r2SCAN meta-GGA gives Ir2GaB2 [Cmmm, No. 65] (no spin) a formation energy from the elements of 0.1 eV per atom. r2SCAN meta-GGA gives CaMgZnAs2 [P21/m, No. 11] (no spin) a formation energy from the elements of -1.0 eV per atom. r2SCAN meta-GGA predicts that Sc4Rh7Ge6 [Im-3m] has a formation energy from the elements of -1.0 eV per atom. r2SCAN meta-GGA predicts that Na2GaH5 [I41/amd] has a formation energy from the elements of -0.2 eV per atom.